formula	space group	theory	mean distance from Na to its 2 nearest neighbours [Å]	mean distance from K to its 2 nearest neighbours [Å]
ordered Cs1.5K0.5NaAs	C2/m	r2SCAN	2.825	3.334